Task: estimate the CCSD(T)//PBE0-D3(BJ) result for the gas-phase reaction [BaI2]2 → 2 BaI2 (remark: not checked against measurements).
Answer: Δ_dissH(298 K) 222.0 kJ/mol